Computed values

| formula | space group | method | result |
|---|---|---|---|
| Ag₁₀SiGe | Imm2 | PET-OMat-S (machine-learned potential) | Voigt–Reuss–Hill shear modulus 16.98 GPa; VRH Young's modulus 47.89 GPa; frequency of the highest optical mode at Γ in the computed cell 172.2 1/cm; alloy formation enthalpy from the P-62m parent compounds Ag₅Si and Ag₅Ge 0.179 meV per atom; Poisson's ratio ν_H in the Hill approximation 0.410; longitudinal sound speed in the polycrystalline material 3.454 km/s |
| MoCo4 | I4/m | MACE-MPA-0 (machine-learned potential) | Voigt–Reuss–Hill shear modulus 118.4 GPa; VRH Young's modulus 302.1 GPa; C11 362.5 GPa; C12 145.1 GPa; C13 168.7 GPa; C33 331.0 GPa |